Computed values

Crystal  Space group  Case  Functional  Result
MgZn2S2Se  Imm2  -  PET-OMat-S (machine-learned potential)  wavenumber of the lowest-lying optical phonon at the Brillouin zone centre (negative if imaginary) 71.19 cm^-1; average lattice thermal conductivity at room temperature 12.09 W/(m·K); average lattice thermal conductivity of the isotopically pure crystal at room temperature 12.57 W/(m·K)
ordered Sn0.5Si0.5O2  #65  +3% (010) biaxial strain  rigid-ion Morse (force field)  volume 10.6 Å³/atom
BaCu2O4  #88  -  PET-OMat-S (machine-learned potential)  C44 30.40 GPa; isotropic Poisson ratio (VRH) 0.362; aggregate compressional wave velocity VP 5.059 km/s; shear sound speed (polycrystalline) 2.350 km/s; Debye temperature from elastic constants 328.8 K
Cd3S2Se  Immm  at 1.5 GPa  MS-B86bl  volume 21.1 Å³/atom
Sc2YAlN4  #99  with the lattice vectors of Sc2InAlN4  DFT (LDA)  average DOS within approximately ±0.2 eV of the Fermi level 0.023 states/eV per atom
HfZrCrN3  #5  -  DFT-PBEsol  magnetic moment per atom 0.37 μB per atom
Sc6CoNi3Zn2  #107  -0.8% (001) biaxial strain  optB86b-vdW  average DOS within approximately ±0.4 eV of the Fermi level 0.721 states/eV per atom
CaMg3Se4  #8  uniaxial [010] strain of -2.4%  vdW-DF-cx  strain energy 1.837 meV/atom; σ (uniaxial, tension positive) -0.867 GPa